1. Cd2GeSiP4 in I-4: r²SCAN net magnetic moment μ 0.00 μ_B/atom
2. KNaTiGeO5 in P4/nmm: r²SCAN net magnetic moment μ 0.00 μ_B/atom
3. UPt5 in F-43m: r²SCAN (remark: the magnetic order is undecided) net magnetic moment μ 0.20 μ_B/atom
4. Ti3Hg2B4 in P-3m1: r²SCAN net magnetic moment μ 0.00 μ_B/atom
5. Ce2Y4Zr3O14Cl2F2 in P-3m1: r2SCAN+rVV10 net magnetic moment μ 0.00 μ_B/atom
6. LaPt3Be2 in Imm2: r²SCAN net magnetic moment μ 0.00 μ_B/atom
7. TaSbO4F2 in P-3m1: r²SCAN net magnetic moment μ 0.00 μ_B/atom
8. Cs2Cu2TiGeS6 in C2: r2SCAN+rVV10 net magnetic moment μ 0.00 μ_B/atom
9. MnIrBi4 in P21212: r2SCAN+rVV10 net magnetic moment μ 0.56 μ_B/atom
10. barium tetratitanate (BaTi4O9) in Pmmn: HSE06 net magnetic moment μ 0.00 μ_B/atom
11. Pd11Ag24Te in Cm: r²SCAN net magnetic moment μ 0.00 μ_B/atom
12. WNi6Sb in P-3m1: r²SCAN net magnetic moment μ 0.00 μ_B/atom
13. SnSi23O48 in C2/m: r2SCAN0 net magnetic moment μ 0.00 μ_B/atom
14. ZnIn2SnN4 in Pmn21: r²SCAN net magnetic moment μ 0.00 μ_B/atom
15. RhPdAl2 in Pmma: r²SCAN net magnetic moment μ 0.00 μ_B/atom
16. Cs2Ga2O(BO3)2 in P321: r²SCAN net magnetic moment μ 0.00 μ_B/atom